Computed values

Within N12, ordered Sr₀.₅Ca₀.₅Te₂ (P4/nbm) is found to have an E_form of -0.98 eV/atom. Within HSE12s, the (110) surface of MgZrPtAg (F-43m) (7.0 Å film) is found to have a mean density of states in a window of roughly ±0.2 eV centred on E_F of 0.570 states/eV per atom. P incorporated on the O sublattice in Sn₂OF₅ (C2/m) (1 of 4 replaced) was studied in r2SCAN meta-GGA, where its length of lattice vector a equals 9.251 Å, its b equals 6.968 Å, its c equals 8.446 Å, its average bond length at the dopant site (3 nearest neighbors) equals 2.447 Å and its lattice volume change on a per-atom basis equals 5.803 %. A neutral Zn interstitial in Cr4ZnGaS8 (I-4m2) (28-atom cell, from the pure elements) was studied in MACE-MPA-0 (machine-learned potential), where its E_form equals 1.77 eV.